- orthorhombic ZnLi3Ir2Mg2 in C222: PET-OMAD-S (machine-learned potential) (remark: doubtful: the cell and its end members may not have kept one structure) mixing enthalpy with respect to I4/mmm MgIrZn2 and I4/mmm MgIrLi2 -30.55 meV per atom